First-principles data

CaRhAg in Imma / MACE-MPA-0 (machine-learned potential) / ΔHf: -0.3 eV atom⁻¹
PtCu2Al2 in P3m1 / PET-MAD-S 1.6 (machine-learned potential) / ΔHf: -0.5 eV atom⁻¹
La4SiSeS2 in P2/m / MS-PBEl (remark: doubtful: it includes the strain energy of another functional's geometry) / ΔHf: -1.8 eV atom⁻¹
Sn2Pb2SSe3 in R3m, No. 160 / LDA (remark: doubtful: it includes the strain energy of another functional's geometry) / ΔHf: -0.5 eV atom⁻¹
cobalt nickel tungsten arsenide CoNiW2As4 in P-3m1, No. 164 / PBEsol / ΔHf: -0.2 eV atom⁻¹
palladium antimonide Pd7Sb in Fm-3m, No. 225 / HSE06 / ΔHf: -0.4 eV atom⁻¹
gallium aluminum phosphide Ga5AlP6 in P3m1, No. 156 / PET-OMAD-S+D3(BJ) (machine-learned potential) / ΔHf: -0.4 eV atom⁻¹
Sc-Ti-W-Zn compound Sc3Ti3W2Zn4 in I4/mmm, No. 139 / optB88-vdW (remark: doubtful: it includes the strain energy of another functional's geometry) / ΔHf: -0.1 eV atom⁻¹